Computed values

DD-PBE0 on HSE06 geometries gives a Si substitutional on B next to a vacant B site in c-boron nitride (charge 0, spin 1, about Cs symmetry, nucleus: B with 4 N at 1.50 to 1.58 Å, 3.09 Å from the atom with the most spin, mean of 2 alike) a ¹¹B isotropic HFCC of -7.27 MHz, an A_dip(¹¹B) (A∥ = A_iso + 2A_dip) of 0.99 MHz, an e²qQ/h for ¹¹B of -0.58 MHz and a Voronoi atomic spin population ρ of -0.007 electrons.